DFT results

[r²SCAN+rVV10] PSG with a 1:8 P:Si atomic ratio (modeled as Si32P4O74), reaction P-O + HF → P-F + H-O of one molecule with one P-O bond, one representative 1.55 Å P–O bond in a 147° P–O–Si linkage, with 4 O ligands on the attacked P and 1 P and 1 Si on the leaving O (remark: the glass is a bond-switching model; other bonds change too; the highest of 3 saddles; the H passes by way of another atom; a higher saddle may lie on the way): ΔE_ZPE at the TS (vs. free gas + empty glass) = 0.01 eV
[r²SCAN+rVV10] hydroxylated monoclinic ZrO2(-111), with 2.3 terminal OH, 2.3 bridging OH and 2.3 H2O per nm², reaction O-H* + HfCl4 → O-HfCl3* + HCl (first ligand exchange), A_cell = 1.33 nm²: ZPE contribution to the barrier height measured from the separated reactants = -0.09 eV, ΔZPVE from isolated reactants to isolated products = -0.13 eV
[r²SCAN+rVV10] a-Si3N4, reaction Si-N + HF → Si-F + H-N of one molecule with one Si-N bond, attack on the Si of an SiN4 unit at one 1.66 Å bond chosen for a low saddle point, leaving N shared by 3 Si at 113° and 121° to that bond (remark: a learned potential made the glass; the attacked bond doesn't fully break): ΔE_ZPE at the TS (vs. free gas + empty glass) = -0.02 eV, ZPE correction to the reaction energy (from the gas-phase molecule and pristine glass) = 0.13 eV
[r²SCAN+rVV10] amorphous Si40O40N18C10H14 cell representing SiOCN with 11 at.% H, reaction Si-N + HCl → Si-Cl + H-N of one molecule with one Si-N bond, at a typical bond of length 1.74 Å, where the Si under attack has 3 O and 1 N neighbors and the departing N has 1 H and 2 Si, at 107° and 139° to the bond (remark: the glass is a bond-switching model; the attacked bond doesn't fully break): ΔE_ZPE at the TS (vs. free gas + empty glass) = 0.01 eV, ZPE correction to the reaction energy (from the gas-phase molecule and pristine glass) = 0.18 eV
[r²SCAN+rVV10] Si(111) with a single hydrogen atom chemisorbed on each first-layer silicon atom, etch step (*Si)3SiH + I(g) → (*Si)3Si• + HI(g) (I• taking H), A_cell = 1.15 nm² (remark: the saddle may be that of another motion; without the halogen atom's spin-orbit coupling): zero-point vibrational energy (ZPVE) contribution to the transition state energy relative to isolated reactants = -0.07 eV
[r²SCAN+rVV10] a-Na2Si2O5, reaction Na-O + H2O → Na-OH + H-O of one molecule with one Na-O bond, one representative site: d(Na–O) = 2.2 Å, attacked Na neighbors 6 O, leaving O neighbors 1 Si + 3 Na, ∠Na–O–X = 93°, 103°, 124° from this bond (remark: a learned potential made the glass; other bonds change too; the attacked bond doesn't fully break): ΔE_ZPE at the TS (vs. free gas + empty glass) = 0.10 eV, ZPE correction to the reaction energy (from the gas-phase molecule and pristine glass) = 0.12 eV
[r²SCAN+rVV10] amorphous Al3O3N, reaction Al-N + H2O → Al-OH + H-N of one molecule with one Al-N bond, at one 1.87 Å bond picked for a low transition state, with the attacked Al bonded to 3 O and 1 N, and the leaving N to 4 Al at angles of 87°, 116° and 129° to the bond (remark: a learned potential made the glass; other bonds change too; rough, as the saddle's unstable mode wasn't resolved; the attacked bond doesn't fully break): ΔE_ZPE at the TS (vs. free gas + empty glass) = 0.03 eV
[r²SCAN+rVV10] a-Y2Si2O7, reaction Y-O + H2O → Y-OH + H-O of one molecule with one Y-O bond, one typical site with d(Y–O) = 2.37 Å, CN(attacked Y) = 7 O, CN(leaving O) = 1 Si + 2 Y, angles at O = 87° and 129° to this bond (remark: a learned potential made the glass; other bonds change too; rough, as the saddle's unstable mode wasn't resolved; the attacked bond doesn't fully break): ΔE_ZPE at the TS (vs. free gas + empty glass) = 0.06 eV